According to transition-state theory on rev-vdW-DF2//r2SCAN+rVV10 (no better than guessing on published processes), the initial uptake of tricarbonyl(1,3-cyclohexadiene)ruthenium with no inhibitor on clean C54 TiSi2(001) versus amorphous SiO2 with 4.1 OH groups per nm² (gas-phase precursor at a pressure of 10 Pa) (remark: this method missed its lab check on sticking probabilities; first steps on ideal surfaces, not a film's selectivity; one patch of a glass that a learned potential made; the limits are for a further step that takes 1 s or no time; the slab has a lower form; this approach missed its lab check on selectivity; uptake on SiO2 may be too low; uptake on TiSi2(001) may be too high) has a lower limit of log10(uptake rate on TiSi2(001) / uptake rate on SiO2) at 150 °C of 5.1, a lower limit of log10(uptake rate on TiSi2(001) / uptake rate on SiO2) at 250 °C of 5.2, a lower limit of log10(uptake rate on TiSi2(001) / uptake rate on SiO2) at 350 °C of 5.3, an upper end of the estimated range of log10 of the TiSi2(001)-to-SiO2 uptake rate ratio at 150 °C of 14.5, an upper end of the estimated range of log10 of the TiSi2(001)-to-SiO2 uptake rate ratio at 250 °C of 14.6 and an upper end of the estimated range of log10 of the TiSi2(001)-to-SiO2 uptake rate ratio at 350 °C of 12.9.